Computed values

| Compound | Symmetry | System | Functional | Remark | Initial-state Y 3d binding-energy shift from the perfect crystal (one atom 1.8 Å from the defect's centre, the lower in value of 2 sorts there) [eV] | Initial-state Y 3d binding-energy shift from the perfect crystal (one atom 1.8 Å from the defect's centre, the higher in value of 2 sorts there) [eV] | Initial-state Y 3d binding-energy shift from the perfect crystal (one atom 3.2 Å from the defect's centre) [eV] | Initial-state Y 3d binding-energy shift from the perfect crystal (one atom 3.3 Å from the defect's centre, the lower in value of 2 sorts there) [eV] | Initial-state Y 3d binding-energy shift from the perfect crystal (one atom 3.3 Å from the defect's centre, the higher in value of 2 sorts there) [eV] | Initial-state Y 3d binding-energy shift from the perfect crystal (one atom 3.4 Å from the defect's centre) [eV] |
|---|---|---|---|---|---|---|---|---|---|---|
| cubic Y2O3 | Ia-3 | F on O's site next to N on O's site, charge 0 | r²SCAN | such values missed their lab check, which had only other elements | -0.19 | -0.12 | 0.23 | -0.40 | 0.26 | -0.35 |